First-principles data

ZnO (zinc monoxide), Ru atom occupying a Zn lattice site (RuZn), total spin moment of 4 μB in the +2 charge state and 5 μB in the +1 charge state, with a metastable structure in the +2 charge state by DD-r²SCAN (remark: a lower electronic state was found; such values missed their lab check) -> E_rel (q = +2, from the q = +1 geometry) 1.63 eV, E_rel (q = +1, from the q = +2 geometry) 2.11 eV
TiSi (titanium monosilicide) [Pnma], Mg diffusion by exchange with a vacancy, replacing silicon, paired with a silicon vacancy, axes b < c < a, rich limits from the pure elements or spontaneous vacancy formation, competing compounds not considered by RPBE on r²SCAN geometries (remark: the same calculation in r2SCAN missed its lab check; an upper bound; diffusion in real samples may be far faster) -> Ti-rich activation energy for diffusion via equilibrium vacancies 3.77 eV, Si-rich activation energy for diffusion via equilibrium vacancies 5.25 eV
BN (boron nitride) [F-43m], interstitial Si atom (Si_i), charge +2, defect conc. 1E20 cm-3, w/o free-carrier scattering by PBEsol (partly with r²SCAN force constants) + T-matrix and Boltzmann transport (remark: the same calculation in r2SCAN missed its lab check on dopants that give free carriers; the defect's scattering is probably a little low; from a small supercell, whose images affect the defect strongly) -> average phonon-defect scattering rate at 3 THz 7.8 ns⁻¹, average phonon-defect scattering rate at 4 THz 87 ns⁻¹, average phonon-defect scattering rate at 6 THz 290 ns⁻¹, average phonon-defect scattering rate at 8 THz 190 ns⁻¹, average phonon-defect scattering rate at 12 THz 320 ns⁻¹, average phonon-defect scattering rate at 16 THz 230 ns⁻¹
bilayer of GaSe-type Ga2SSe (S-Ga-Ga-Se from the bottom) in AbbA CbbC stacking, atomic planes listed from the bottom, A/B/C for anions and a/b/c for cations by rev-vdW-DF2 (remark: not checked against measurements) -> VBM relative to the vacuum level above -5.623 eV, conduction band minimum relative to the top vacuum level -4.062 eV
β-Si3N4 (0001) facet functionalized with OH at 6.0/nm² and NH at 6.0/nm², N atom (in C12H33HfN4; bonded to 2 C and Hf; one of 3 alike) of reacted Hf(NEtMe)4 (turned into C12H33HfN4 (with H from the slab, on O)), θ = 0.67 nm⁻² by PBEsol ΔSCF on r²SCAN+rVV10 geometries (remark: its lab check passed, but had no case like this; the surface is metastable, as it has a lower form; other products may be lower) -> N 1s core-level binding energy (CLBE, from the surface's pre-adsorption vacuum level, aligned to one measured peak) 403.29 eV, N 1s core-level shift with respect to the substrate line 0.38 eV
subsurface interstitial O under the W(110) surface, the most weakly bound atom of an adsorbed layer of 5.3 O atoms/nm² (3 per cell), with the others left on the surface, most stable site 2.15 to 4.3 Å deep by r²SCAN+rVV10 on rescaled rev-vdW-DF2 geometries (remark: the same calculation in rev-vdW-DF2 missed its lab check on pure metals; not fully relaxed) -> ΔE relative to on-surface O 4.97 eV
bare Ir(111), band of the rock of CH3 bonded to Si (mixed with the antisymmetric Si-C stretch of CH3 bonded to Si; the 2nd highest in wavenumber of 3 such; 2 modes per cell) at the reacting site before the step SiMe3* → SiMe2* + Me* (earlier: SiMe3(NMe2) dissociates at its bond to NMe2), 1.0 nm² cell by rev-vdW-DF2 (remark: such values missed their lab check in r2SCAN+rVV10) -> intensity-weighted mean harmonic frequency 709 cm-1
arsenic on the gallium site near the Al2O3/In0.5Ga0.5As(110) interface, depth 5.0 Å in In0.5Ga0.5As from interface 2, the lower (110) In0.5Ga0.5As face in contact with Al2O3, bonded to 4 As by r²SCAN (remark: one site in one model; the same calculation in HSE06 missed its lab check) -> effective electron correlation energy, U_eff, of the defect in charge state +1 0.32 eV, effective electron correlation energy, U_eff, of the defect in charge state 0 1.01 eV
amorphous ternary oxide containing indium and gallium in a mole ratio of 1 to 2, O atom (bonded to 1 In and 2 Ga at 1.82 to 2.19 Å), sample 4, generated by quenching, no defect introduced by LAK on r²SCAN geometries (remark: such values missed their lab check; a learned potential made the glass) -> ¹⁷O quadrupolar coupling constant C_Q 5.75 MHz
isolated Mn adatom on the bare TiC(100) surface by r²SCAN+rVV10 (remark: functionals disagree on its spin) -> shortest interatomic distance to C at the equilibrium adsorption site (lowest in energy) 2.04 angstrom, height h at the preferred adsorption site, above the top atom of the clean surface 2.14 angstrom, Bader charge at the preferred adsorption site 0.51 e, adatom local spin magnetic moment, magnitude, by Hirshfeld analysis at the energetically most favorable site 5.35 μ_B
AlH(CH3)I adsorbed on Al/Cu-terminated η2-CuAl(001) (axes b < c < a) by r²SCAN+rVV10//rev-vdW-DF2 (remark: the same calculation in rev-vdW-DF2 missed its lab check) -> E_ads (negative if bound) -2.35 eV, reaction energy to form it from solid aluminum and gaseous CH4, HI and H2 -2.18 eV
Al-O bond breaking by F⁻(aq) in Al2O3 modeled as an AlCl2(H2O)-OAl(OH)2(H2O) cluster, with 3 extra explicit water molecules and 1 M etchant, route where the new group first attaches to the metal by ωB97M-V/C-PCM//B3LYP-D4 (remark: this method missed its lab check; the change with temperature is unreliable; the metal has fewer neighbors than in many solids, so may react far more easily than its film; the metal may hold too few waters; ωB97M-V's barriers on metals are below measured ones; forms with a further bridge, which can be much lower, were left out) -> decadic logarithm of the Eyring–Polanyi rate per bond in s⁻¹ at 80 °C with etchant at 1 mol dm⁻³ 4.5